crystal & system & theory & remark & result \\
\hline
a-InGaZnO$_4$ (cooling rate 270 K/ps) & Ga atom (bonded to 4 O and 1 H; to 4 O without the defect; 1.79 Å from the defect) at an O vacancy holding two H (charge 0; as two H on metals; the missing O was bonded to 2 In and 2 Zn; nearest metals Zn at 1.8 Å, Zn at 2.0 Å, In at 2.2 Å, Ga at 3.4 Å and Ga at 3.5 Å) & r²SCAN & not checked against measurements; a learned potential made the glass; includes a lasting rearrangement of the glass; with the core hole its sign may differ & initial-state contribution to the Ga 1s binding energy shift from the average over Ga atoms in the defect-free film 0.01 eV; ΔE$_B$(Ga 1s, initial state) with respect to the same site in the defect-free cell -0.26 eV \\
SiOCH model surface of methylated a-SiO$_2$ (2.8 Si-CH$_3$/nm², 1.4 OH/nm²) & (2,4-dimethylpentadienyl)(ethylcyclopentadienyl)ruthenium adsorbed on a full inhibitor layer of butylphosphonic acid (bound by BuPO3H2 + OH* → PC4H10O3* + H2O; 0.7 per nm²), 1.45 nm² cell & transition-state theory on optB88-vdW//r²SCAN+rVV10 & not checked against measurements; one patch of a glass that a learned potential made; the slab may have a lower form; with estimated vibrations & Arrhenius E$_a$ for molecular desorption at 250 °C 1.01 eV; common logarithm of k$_{des}$ in s⁻¹ for the molecularly adsorbed species leaving intact at 150 °C 6.8; common logarithm of k$_{des}$ in s⁻¹ for the molecularly adsorbed species leaving intact at 250 °C 9.1; common logarithm of k$_{des}$ in s⁻¹ for the molecularly adsorbed species leaving intact at 350 °C 10.7 \\